Within GGA-PBEsol, TaW2Cu (Fm-3m, #225) (remark: doubtful) is found to have a mean density of states in a window of roughly ±0.2 eV centred on EF of 0.826 states/eV per atom.

Sr2AuPd3Ga4 (P-4m2, #115) was studied in PET-OMat-S (machine-learned potential), where its bulk modulus B equals 73 GPa.